DFT results

Within r²SCAN, an AlInF₆(101̄4) slab (space group R3̄, rhombohedral) is found to have a surface energy σ of 1.02 J/m².

Within r²SCAN, G-lanthanum disilicate is found to have a density of 4.69 g cm⁻³, a formation energy with respect to competing phases of 5 meV/atom and a cohesive energy of 6.86 eV per atom. As measured, it has a density of 4.85 g/cm³ (monoclinic).

K4ZnGa12P10 (space group I-43m) (temperature: 600, bands: hse06, carriers: electrons, doping: 19) was studied in AMSET without the carriers' screening of phonons (r2SCAN's bands fitted to HSE06's, with spin-orbit coupling), where its AMSET-predicted Seebeck coefficient α at 600 K for 10¹⁹ cm⁻³ electron doping equals -362 μV/K, its n-type PF_max at 600 K calculated with AMSET equals 37.3 μW/(cm K²), its (S²σ)_max along the best-performing axis (n-type, T = 600 K, AMSET) equals 37.3 μW/(cm K²), its best-to-worst-axis S²σ ratio at 600 K from AMSET, at the electron concentration that maximizes the best-axis S²σ equals 1.0 and its maximum figure of merit zT under electron doping at 600 K using an assumed lattice thermal conductivity equals 1.02.

Within r2SCAN+rVV10, Sn₄GaInK₂ (space group P2₁2₁2₁, orthorhombic) is found to have a net magnetization of 0.00 μB per atom.

AlCdGe₃Si₃AsS (space group R3m, rhombohedral) (temperature: 300) was studied in r²SCAN, where its κL along c at 300 K (r2SCAN-BTE) equals 6.07 W/m-K and its κL(isotopically pure)/κL(natural) − 1 (r2SCAN, 300 K) equals 14.4 %.

Within r2SCAN+U, ferric oxide (space group Pnnm, orthorhombic) is found to have a site magnetic moment (max.) of 3.82 μ_B, a Js of 0.00 T and an energy advantage of parallel spin alignment over the best alternative arrangement of -280.7 meV per magnetic atom. When Fe2O3 (α, corundum, R-3c) is measured, the ordered moment is 5 μB (for Fe, approximate, neutron diffraction). When Fe2O3 (γ, cubic spinel structure, Fd-3m) is measured, the saturation magnetisation is 0.503 T (powder).

Ga₈CaSr₂ (space group Immm, orthorhombic) was studied in r²SCAN, where its average volume per atom equals 22.6 A^3/atom.

Within HSE06, on the structure from r2SCAN, Gd2Si2O7 (space group Fd-3m) is found to have an optical dielectric constant of 3.82.

Within r2SCAN+DMFT at 600 K with a fixed double counting, FeMn₃ (space group Pm3̄n, cubic) (double counting: fixed, bands: r2scan, kelvin: 600) is found to have a relative change in ρ at one-tenth of the assumed scattering rate of 3 %, a paramagnetic PF (DMFT, 600 K) of 0.3 μW/(cm K²) and a paramagnetic DMFT electronic thermal conductivity at 600 K of 13.9 W/m-K.

Within r²SCAN, TaNbMo2C2N2 (space group P3m1) is found to have a shear modulus of elasticity of 220 GPa and a Young's modulus of elasticity of 545 GPa.

AlMg₂SbN₄ (space group I4̄, tetragonal) (temperature: 300) was studied in r²SCAN, where its r2SCAN-BTE phonon thermal conductivity at 300 K, maximised over all directions equals 56.26 W/m-K, its direction-averaged phonon thermal conductivity of the isotopically pure crystal at 300 K from the Boltzmann transport equation with r2SCAN equals 56.84 W/m-K, its Γ_4ph/Γ_total of heat-carrying phonons at 300 K (r2SCAN, BTE) equals 1.8 %, its MFP below which phonons contribute 50% of κ_lat at 300 K (r²SCAN, BTE) equals 203.6 nm, its aa component of the lattice thermal conductivity tensor at 300 K (BTE with r2SCAN force constants) equals 53.02 W/m-K and its BTE-calculated b-direction phonon thermal conductivity κph at 300 K in r2SCAN equals 53.02 W/m-K.

Within r²SCAN, a SnHfO₄(111) slab (space group P2/c, monoclinic) is found to have a surface energy σ of 1.47 J/m².

WSc₂C₃ (space group Immm, orthorhombic) was studied in r²SCAN, where its net magnetization equals 0.00 μB per atom.

TaYB₄ (space group P6/mmm, hexagonal) (spin-orbit: if heavy) was studied in the Boltzmann equation for a metal (r2SCAN, scaled by Ziman's formula, with PBEsol's spin-orbit correction), where its ρph(77 K) from Ziman's formula (r2SCAN, with any SOC correction) equals 0.69 μΩ·cm.

Within HSE, AgRuO4 (space group I41/a) is found to have a calculated lowest direct bandgap of 0.77 eV.

Within r²SCAN, Mo₂NbTa₃C₂N₄ (space group Pm, monoclinic) is found to have an average volume per atom of 11.4 A^3/atom.

VCrLi₂O₄ (space group P2/m, monoclinic) was studied in r2SCAN+U (remark: the magnetic order is undecided), where its site magnetic moment (max.) equals 2.41 μ_B, its Js equals 0.16 T and its energy advantage of parallel spin alignment over the best alternative arrangement equals -53 meV per magnetic atom.

Within r²SCAN, Zn₂Au (space group P6̄2m, hexagonal) is found to have an rms group velocity of electrons at the Fermi energy of 11.42 10⁵ m/s, a plasma frequency along the a axis of 7.36 eV, a ħω_p,b of 7.36 eV and a Drude plasma frequency for E ∥ c of 6.04 eV.

Within r2SCAN+rVV10, ReHfK₂O₆ (space group R3̄m, rhombohedral) is found to have a transport spin polarization (negative if minority spins dominate) of 100 %, an rms group velocity of electrons at the Fermi energy of 2.36 10⁵ m/s, a lowest Drude plasma frequency in any crystal direction of 0.56 eV, a resistivity–MFP product of 78.0 10⁻¹⁶ Ω m², a best-axis ρλ product of 58.2 10⁻¹⁶ Ω m² and a resistivity–mean free path product along the least favorable axis of 243.1 10⁻¹⁶ Ω m².

Rh₅Ga₃O₁₂ (space group R3, rhombohedral) (temperature: 300) was studied in r²SCAN, where its κL along c at 300 K (r2SCAN-BTE) equals 24.33 W/m-K.

Ni₂Ag₃NaO₆ (space group R3̄c, rhombohedral) (temperature: 600, bands: hse06, carriers: electrons, doping: 19) was studied in strained cells' stresses (r2SCAN), where its longitudinal elastic stiffness given to AMSET equals 200 GPa.

Within r²SCAN, an Ag₅Sc₆(114) slab (space group Immm, orthorhombic) (remark: perhaps lowered by a distortion) is found to have a surface energy σ of 1.28 J/m².

Ge₄Te₃Se (space group R3̄m, rhombohedral) was studied in r2SCAN+rVV10, where its r2SCAN-BTE phonon thermal conductivity at 300 K, maximised over all directions equals 4.58 W/m-K.

Within r²SCAN, TaTiO₄ (space group Cmmm, orthorhombic) is found to have a density of 7.22 g cm⁻³, a formation energy with respect to competing phases of 30 meV/atom, a cohesive energy of 7.12 eV per atom and a density of states at the Fermi energy of 0.36 per eV per atom.

GaNi₂O₄ (space group Pmma, orthorhombic) was studied in r²SCAN, where its shear modulus of elasticity equals 79 GPa and its Young's modulus of elasticity equals 211 GPa.

indium(III) selenide (space group Cmc2₁, orthorhombic) was studied in TASK, where its calculated TASK band gap indirectness (E_dir − Eg) equals 0.30 eV.

stibnite-type BiSbSe₃ (carriers: electrons) was studied in a model fitted to full electron-phonon transport (PBEsol, on bands fitted to HSE06's, with spin-orbit coupling), where its maximum n-type power factor (direction-averaged, from a model fitted to full matrix elements) equals 8.6 μW/(cm K²).

Within r²SCAN, a WAl₄Sc₂O₁₂(101̄7) slab (space group R3̄, rhombohedral) is found to have a surface energy σ of 1.52 J/m².

PdMg₅Yb (space group Cmcm, orthorhombic) was studied in GGA-PBEsol, where its density equals 4.33 g cm⁻³, its formation energy with respect to competing phases equals -5 meV/atom and its density of states at the Fermi energy equals 0.60 per eV per atom.

Within r2SCAN+rVV10, Al₂InSb₃ (space group Cmc2₁, orthorhombic) is found to have a net magnetization of 0.00 μB per atom.

WGdN₃ (space group Pna2₁, orthorhombic) was studied in r²SCAN, where its site magnetic moment (max.) equals 6.87 μ_B, its Js equals 0.00 T and its energy advantage of parallel spin alignment over the best alternative arrangement equals -3 meV per magnetic atom.

NiMg₃O₄ (space group R3̄m, rhombohedral) was studied in r2SCAN+U, where its bulk modulus K equals 178 GPa.